Simulation summary

## orthorhombic RuNbO$_{4}$ (ruthenium niobium oxide) (space group Pbcn, orthorhombic)
DFT (r2SCAN) results
largest atomic moment: 0.63 μB
magnetisation: 0.00 T
lead of parallel spins over the best other order: -6 meV per magnetic atom

## Sc23MoSe24S24 (space group P1)
DFT (r2SCAN) results
remark: the magnetic order is undecided
largest atomic moment: 1.91 μB
magnetisation: 0.02 T
lead of parallel spins over the best other order: 0.0 meV per magnetic atom

## Ni4V9O27 (space group P-1)
r2SCAN+U results
remark: the magnetic order is undecided
largest atomic moment: 1.68 μB
magnetisation: 0.18 T
lead of parallel spins over the best other order: 0.0 meV per magnetic atom

## Re2MnOsIr4 (space group Pmma)
DFT (r2SCAN) results
largest atomic moment: 3.50 μB
magnetisation: 0.00 T
size of the spin polarisation at Fermi level: 0.00 %
lead of parallel spins over the best other order: -285 meV per magnetic atom

## Ba7Ir2O13 (space group C2)
DFT (r2SCAN) results
largest atomic moment: 1.13 μB
magnetisation: 0.00 T
lead of parallel spins over the best other order: -23 meV per magnetic atom

## tetragonal Pu$_{4}$MnFe$_{3}$Si$_{4}$ (plutonium manganese iron silicide) (space group P-42m, tetragonal)
DFT (r2SCAN) results
largest atomic moment: 4.95 μB
magnetisation: 1.72 T
size of the spin polarisation at Fermi level: 48 %
lead of parallel spins over the best other order: 13 meV per magnetic atom

## monoclinic NiNaSi$_{2}$O$_{6}$ (space group C2/c, monoclinic)
DFT (r2SCAN) results
largest atomic moment: 0.94 μB
magnetisation: 0.11 T

## cubic intermetallic NbCoCuIn (space group F-43m, cubic)
DFT (r2SCAN) results
largest atomic moment: 1.18 μB
magnetisation: 0.00 T
size of the spin polarisation at Fermi level: 0.00 %
lead of parallel spins over the best other order: -65 meV per magnetic atom